Simulation summary

According to PET-OMat-S (machine-learned potential), tetragonal CdPtMg2Sr (I4mm) has a mean atomic volume of 25.0 Å3/atom.